Q: What does r2SCAN+SOC give for the (100) surface of Ca2Rh2Sb in C2/c (14.4 Å film)?
A: The density of states within about 0.2 eV of the Fermi energy is 0.377 states/eV per atom.

Task: estimate the HSE06 result for a Vac_Cu^{0} center in NiCu2Al4 in I4/mmm, #139 (supercell size: 28 atoms).
Answer: density of states within about 0.4 eV of the Fermi energy 0.202 states/eV per atom

Task: estimate the SCAN+rVV10 result for a Cl_S center in TiS (titanium monosulphide) in P63/mmc, #194 (site fraction 1/18).
Answer: density of states within about 0.4 eV of the Fermi energy 0.605 states/eV per atom

Task: estimate the PBEsol result for Cd substituting for Al (8-fold site) in MnFe4Al3 in P4/mmm (1 in 12) (remark: doubtful).
Answer: density of states within about 0.4 eV of the Fermi energy 1.043 states/eV per atom, near-E_F spin polarization -10.34 % and total spin moment m_s of the cell 22.03 μB

Q: What does HSE06 give for a (0 0 1)-oriented surface of SrGeSe3 in C2/m, #12 (slab thickness = 18.8 Å)?
A: The E_vac − E_CBM is 3.24 eV.

Task: estimate the LDA result for a neutral Mo vacancy in MgMoO4 in Cmcm (36-atom cell).
Answer: total spin moment m_s of the cell 1.917 μB and max. atomic spin moment m_s 0.905 μB

Task: estimate the r2SCAN+SOC result for Al substituting for Ga (8-fold site) in Y2Pt4NiGa3 in C222 (1 in 9).
Answer: density of states within about 0.4 eV of the Fermi energy 0.518 states/eV per atom

Q: What does LDA give for a Mg_Cd center (next to 3 S and 1 Se) in Cd2Zn3SSe4 in R3m, #160 (site fraction 1/8) (remark: doubtful: it includes the strain energy of another functional's geometry)?
A: The substitution energy is -1.46 eV.

Q: What does rev-vdW-DF2 give for the (110) surface of MgAg2Cu in Fm-3m (4.4 Å film) (remark: doubtful: the k-mesh, or the interpolation on it, may be too coarse)?
A: The work function Φ is 4.36 eV.

Q: What does r2SCAN give for ordered Ta1.5Nb0.5Mo in P4/mmm, #123?
A: The density of states within about 0.2 eV of the Fermi energy is 0.926 states/eV per atom.

Q: What does PBEsol give for a (0 0 1)-oriented surface of WMoIrAg in Pmma, #51 (slab thickness = 9.8 Å)?
A: The density of states within about 0.2 eV of the Fermi energy is 1.016 states/eV per atom.

Q: What does HSE06 give for a neutral O vacancy (site 1 of 4) in K3BiO4 in P-1 (32-atom cell, from the pure elements)?
A: The defect formation energy is 1.40 eV.

Task: estimate the r2SCAN result for ordered Ag8Si0.5Ge0.5 in C2/m, #12.
Answer: ΔH_f 0.08 eV per atom

Q: What does HSE06 give for the (010) surface of Co3Si in Cmcm (11.0 Å film) (remark: doubtful: the cells may be in different spin or electronic states, so their differences needn't come from the stated change)?
A: The work function Φ is 4.36 eV.

Q: What does PBEsol give for Mg4VO5 in I4/m, #87 (remark: not the ground state)?
A: The net magnetization is 0.30 μB per atom.

Q: What does r2SCAN give for a Cd_Hg^{0} center (site 1 of 2) in CdHgZnSe3 in P1, #1 (supercell size: 24 atoms)?
A: The theoretical maximum gap around the Fermi energy is 0.752 eV and the theoretical HOMO-LUMO gap is 0.752 eV.

Task: estimate the WC result for a (10-11) film of LaZn2As2 (about 10 Å thick (on the ordered crystal's own axes)).
Answer: density of states within about 0.2 eV of the Fermi energy 0.398 states/eV per atom

Q: What does SevenNet-l3i5 (machine-learned potential) give for a W_Co center (12-fold site) in Co2Al5 in P63/mmc, #194 (site fraction 1/8)?
A: The substitution energy is 1.26 eV.

Task: estimate the PBEsol result for Bi substituting for Te (site 1 of 3) in a sheet of V2Te3 (16.7% Bi) (remark: doubtful).
Answer: work function Φ 4.49 eV

Q: What does PBEsol give for an In_Mn center in MnAl6 in Cmcm, #63 (site fraction 1/4)?
A: The density of states within about 0.4 eV of the Fermi energy is 0.418 states/eV per atom.

Task: estimate the r2SCAN result for a Ti_Zr center (11-fold site) in Hf2Zr7 in P-62m, #189 (site fraction 1/21).
Answer: density of states within about 0.4 eV of the Fermi energy 1.049 states/eV per atom

Task: estimate the r2SCAN result for Sn2PbMg2Se2Te3 in Immm.
Answer: cell volume per atom 28.6 Å3/atom

Q: What does HISS give for a (1 0 1)-oriented surface of V5S4 in I4/m, #87 (slab thickness = 8.8 Å)?
A: The theoretical band-gap energy is 0.00 eV.

Task: estimate the r2SCAN result for a neutral Ru-on-Sn antisite in ZrRu2Sn in Fm-3m (32-atom cell, from the pure elements).
Answer: defect formation energy 3.32 eV